Computed values

When Na2PmPuTe4 [P2/m] is calculated with r2SCAN+rVV10, the magnitude of the Pu spin magnetic moment with spin-orbit coupling, excluding 4f moments is 4.79 μ_B.